| Crystal | Symmetry | Case | Functional | Remark | Formation energy [eV] |
|---|---|---|---|---|---|
| Cu2Na2TeO6 | C2/m | neutral Na antisite on the Cu site (NaCu), pure-element reservoirs, 33-atom supercell | r2SCAN | doubtful: it includes the strain energy of another functional's geometry | -1.20 |